DFT results

At the HSE level, Na3Cd2CoO6 in No. 12 shows a largest sphere-integrated Co moment magnitude of 1.06 μ_B and a largest sphere-integrated O moment magnitude of 0.17 μ_B.
According to HSE, MnIn(BF4)2 in P-3m1 has a largest sphere-integrated Mn moment magnitude of 4.24 μ_B and a largest sphere-integrated In moment magnitude of 0.22 μ_B.
At the HSE level, NiP2O6 in No. 15 shows a largest sphere-integrated Ni moment magnitude of 1.75 μ_B.
At the HSE level, KCoNpCl6 in No. 149 shows a largest sphere-integrated Np moment magnitude of 3.70 μ_B and a largest sphere-integrated Co moment magnitude of 2.70 μ_B.